Calculated properties

When an In atom (bonded to 5 O; to 6 O without the defect; 2.62 Å from the defect) at an O vacancy (charge +2; the missing O was bonded to 1 In, 1 Ga and 2 Zn; nearest metals Zn at 2.2 Å, Ga at 2.3 Å, Zn at 2.4 Å, In at 2.6 Å and Zn at 3.4 Å) in amorphous oxide with a metal composition of In:Ga:Zn = 2:1:3 is calculated with HSE06 on r2SCAN geometries (remark: such values missed their lab check, which had only other elements; a learned potential made the glass), the ¹¹⁵In quadrupole coupling C_Q (eQV_zz/h) is 203 MHz.
We ran DFT-r2SCAN on B on Ga's site next to Ca on Ga's site in wurtzite GaN (P63mc) (charge -1, Cs symmetry, local vibrational mode: the 6th highest of 8 found about its light atoms, in a phonon gap) (remark: its lab check passed, but had no case like this; the structure may be metastable in r2SCAN) and found that its harmonic frequency ω is 461 cm-1 and its mode wavenumber in the harmonic approximation (defect B as B-10 rather than B-11) is 466 cm-1.